[a hydrogen-like model (on r2SCAN+rVV10's band mass)] CuAu-I-type Ga2SbAs, Te_As (remark: a hydrogen-like estimate): HSE06 donor charge transition level below the conduction band minimum = 0.00 eV, HSE06-calculated depth ΔE of the deepest defect level from the closer of Ec and Ev = 0.00 eV
[a hydrogen-like model (on r2SCAN's band mass)] YSc5N6 (C2/m), Nb on Sc's site (remark: a hydrogen-like estimate): HSE06 donor charge transition level below the conduction band minimum = 0.00 eV, HSE06-calculated depth ΔE of the deepest defect level from the closer of Ec and Ev = 0.00 eV
[a hydrogen-like model (on r2SCAN+rVV10's band mass)] Bi4As2Se3 (P-3m1), Br_Se (remark: a hydrogen-like estimate): HSE06 donor charge transition level below the conduction band minimum = 0.00 eV, HSE06-calculated depth ΔE of the deepest defect level from the closer of Ec and Ev = 0.00 eV
[the study of a defect in HSE06 (with r2SCAN's lattice and size correction)] Al2WO6 (P-31m), Rh_Al: HSE06 donor charge transition level below the conduction band minimum = 2.73 eV, defect acceptor ionization energy EA − EV calculated with HSE06 = 3.32 eV, HSE06-calculated depth ΔE of the deepest defect level from the closer of Ec and Ev = 1.12 eV
[the study of a defect in HSE06 (in r2SCAN's lattice)] La2WO6 (Pmn21), Cl on O's site: HSE06 donor charge transition level below the conduction band minimum = 0.90 eV, HSE06-calculated depth ΔE of the deepest defect level from the closer of Ec and Ev = 0.90 eV
[the study of a defect in HSE06 (with r2SCAN's lattice and size correction)] Dy2O3 (Ia-3), Br on O's site (remark: 4f levels left out): HSE06 donor charge transition level below the conduction band minimum = 0.71 eV, defect acceptor ionization energy EA − EV calculated with HSE06 = 5.41 eV, HSE06-calculated depth ΔE of the deepest defect level from the closer of Ec and Ev = 0.71 eV
[a hydrogen-like model (on r2SCAN+rVV10's band mass)] Bi2Se3 (R-3m), Ta_Bi (remark: a hydrogen-like estimate): HSE06 donor charge transition level below the conduction band minimum = 0.00 eV, HSE06-calculated depth ΔE of the deepest defect level from the closer of Ec and Ev = 0.00 eV
[the study of a defect in HSE06 (with r2SCAN's lattice and size correction)] Zn2GeSiN4 (P21), Ti_Zn: HSE06 donor charge transition level below the conduction band minimum = 0.65 eV, HSE06-calculated depth ΔE of the deepest defect level from the closer of Ec and Ev = 1.80 eV
[the study of a defect in HSE06 (with r2SCAN's lattice and size correction)] InAl2N3 (Cmc21), F_N: HSE06 donor charge transition level below the conduction band minimum = 1.09 eV, HSE06-calculated depth ΔE of the deepest defect level from the closer of Ec and Ev = 1.09 eV
[a hydrogen-like model (on r2SCAN's band mass)] Al2BiAs (I-42d), S on As's site (remark: a hydrogen-like estimate): HSE06 donor charge transition level below the conduction band minimum = 0.01 eV, HSE06-calculated depth ΔE of the deepest defect level from the closer of Ec and Ev = 0.01 eV
[the study of a defect in HSE06 (with r2SCAN's lattice and size correction)] Sc6WO12 (R-3), Cl_O: HSE06 donor charge transition level below the conduction band minimum = 0.98 eV, HSE06-calculated depth ΔE of the deepest defect level from the closer of Ec and Ev = 0.98 eV
[a hydrogen-like model (on r2SCAN+rVV10's band mass)] HgCdTeSe (R3m), Zn_i (remark: a hydrogen-like estimate): HSE06 donor charge transition level below the conduction band minimum = 0.00 eV, HSE06-calculated depth ΔE of the deepest defect level from the closer of Ec and Ev = 0.02 eV
[the study of a defect in HSE06 (with r2SCAN+rVV10's lattice and size correction)] Bi4Sb2S9 (C2/c), Hf_Sb: HSE06 donor charge transition level below the conduction band minimum = 0.10 eV, HSE06-calculated depth ΔE of the deepest defect level from the closer of Ec and Ev = 0.10 eV
[the study of a defect in HSE06 (with r2SCAN's lattice and size correction)] MgHgO2 (R-3m), Mn_Mg: HSE06 donor charge transition level below the conduction band minimum = 1.03 eV, HSE06-calculated depth ΔE of the deepest defect level from the closer of Ec and Ev = 1.04 eV
[the study of a defect in HSE06 (with r2SCAN+rVV10's lattice and size correction)] CsPrSe2 (R-3m), interstitial Al (remark: 4f levels left out): HSE06 donor charge transition level below the conduction band minimum = 0.20 eV, HSE06-calculated depth ΔE of the deepest defect level from the closer of Ec and Ev = 0.77 eV
[a hydrogen-like model (on r2SCAN+rVV10's band mass)] MgHg4S5 (I-4m2), H_i (remark: a hydrogen-like estimate): HSE06 donor charge transition level below the conduction band minimum = 0.01 eV, HSE06-calculated depth ΔE of the deepest defect level from the closer of Ec and Ev = 0.01 eV
[the study of a defect in HSE06 (with r2SCAN's lattice and size correction)] rock-salt SrO (Fm-3m), Ti_Sr: HSE06 donor charge transition level below the conduction band minimum = 0.60 eV, HSE06-calculated depth ΔE of the deepest defect level from the closer of Ec and Ev = 1.44 eV
[the study of a defect in HSE06 (with r2SCAN+rVV10's lattice and size correction)] 1T-HfS2 (P-3m1), Ta_Hf: HSE06 donor charge transition level below the conduction band minimum = 0.39 eV, defect acceptor ionization energy EA − EV calculated with HSE06 = 1.72 eV, HSE06-calculated depth ΔE of the deepest defect level from the closer of Ec and Ev = 0.39 eV
[a hydrogen-like model (on r2SCAN+rVV10's band mass)] In8SbAs7 (F-43m), C_In (remark: a hydrogen-like estimate): HSE06 donor charge transition level below the conduction band minimum = 0.00 eV, HSE06-calculated depth ΔE of the deepest defect level from the closer of Ec and Ev = 0.00 eV
[a hydrogen-like model (on r2SCAN's band mass)] chalcopyrite GeSb2Zn (#122), substitutional B on the Zn site (remark: a hydrogen-like estimate): HSE06 donor charge transition level below the conduction band minimum = 0.00 eV, HSE06-calculated depth ΔE of the deepest defect level from the closer of Ec and Ev = 0.00 eV
[the study of a defect in HSE06 (with r2SCAN+rVV10's lattice and size correction)] Sn2O3 (R-3), Nb_Sn: HSE06 donor charge transition level below the conduction band minimum = 1.58 eV, defect acceptor ionization energy EA − EV calculated with HSE06 = 2.82 eV, HSE06-calculated depth ΔE of the deepest defect level from the closer of Ec and Ev = 1.58 eV
[the study of a defect in HSE06 (with r2SCAN's lattice and size correction)] La2SnO5 (Pnma), Se_Sn: HSE06 donor charge transition level below the conduction band minimum = 2.65 eV, HSE06-calculated depth ΔE of the deepest defect level from the closer of Ec and Ev = 1.84 eV
[the study of a defect in HSE06 (with r2SCAN's lattice and size correction)] tetragonal SrWO4, Ac_Sr: HSE06 donor charge transition level below the conduction band minimum = 0.91 eV, HSE06-calculated depth ΔE of the deepest defect level from the closer of Ec and Ev = 0.91 eV
[the study of a defect in HSE06 (with r2SCAN's lattice and size correction)] Ga3AlP4 (P-43m), Mo on Al's site: HSE06 donor charge transition level below the conduction band minimum = 1.22 eV, defect acceptor ionization energy EA − EV calculated with HSE06 = 1.62 eV, HSE06-calculated depth ΔE of the deepest defect level from the closer of Ec and Ev = 1.08 eV
[the study of a defect in HSE06 (with r2SCAN's lattice and size correction)] Bi2Ge3O9 (P63/m), Sb on Ge's site: HSE06 donor charge transition level below the conduction band minimum = 2.03 eV, defect acceptor ionization energy EA − EV calculated with HSE06 = 2.60 eV, HSE06-calculated depth ΔE of the deepest defect level from the closer of Ec and Ev = 2.03 eV
[the study of a defect in HSE06 (with r2SCAN's lattice and size correction)] CsIOF4 (Pnma), Cl_O: HSE06 donor charge transition level below the conduction band minimum = 3.86 eV, defect acceptor ionization energy EA − EV calculated with HSE06 = 3.45 eV, HSE06-calculated depth ΔE of the deepest defect level from the closer of Ec and Ev = 3.33 eV
[the study of a defect in HSE06 (with r2SCAN's lattice and size correction)] Ba3Ho2O6 (I4/mmm), Ge at the Ho position (remark: 4f levels left out): HSE06 donor charge transition level below the conduction band minimum = 1.00 eV, defect acceptor ionization energy EA − EV calculated with HSE06 = 2.99 eV, HSE06-calculated depth ΔE of the deepest defect level from the closer of Ec and Ev = 1.00 eV
[the study of a defect in HSE06 (with r2SCAN's lattice and size correction)] B (Pnnm), Ni on B's site: HSE06 donor charge transition level below the conduction band minimum = 1.09 eV, defect acceptor ionization energy EA − EV calculated with HSE06 = 1.65 eV, HSE06-calculated depth ΔE of the deepest defect level from the closer of Ec and Ev = 1.09 eV
[the study of a defect in HSE06 (with r2SCAN+rVV10's lattice and size correction)] Cu2Ga2Te3S (C2), interstitial Li: HSE06 donor charge transition level below the conduction band minimum = 0.21 eV, defect acceptor ionization energy EA − EV calculated with HSE06 = 1.35 eV, HSE06-calculated depth ΔE of the deepest defect level from the closer of Ec and Ev = 0.21 eV
[the study of a defect in HSE06 (with r2SCAN's lattice and size correction)] InAlN2 (Pna21), Fe on In's site: HSE06 donor charge transition level below the conduction band minimum = 2.67 eV, defect acceptor ionization energy EA − EV calculated with HSE06 = 2.72 eV, HSE06-calculated depth ΔE of the deepest defect level from the closer of Ec and Ev = 0.11 eV
[the study of a defect in HSE06 (with r2SCAN's lattice and size correction)] ZnBe2Se3 (Cc), Ir_Zn: HSE06 donor charge transition level below the conduction band minimum = 3.01 eV, defect acceptor ionization energy EA − EV calculated with HSE06 = 2.24 eV, HSE06-calculated depth ΔE of the deepest defect level from the closer of Ec and Ev = 1.29 eV
[the study of a defect in HSE06 (with r2SCAN's lattice and size correction)] beta-Si3N4, S_N: HSE06 donor charge transition level below the conduction band minimum = 1.84 eV, defect acceptor ionization energy EA − EV calculated with HSE06 = 3.93 eV, HSE06-calculated depth ΔE of the deepest defect level from the closer of Ec and Ev = 1.84 eV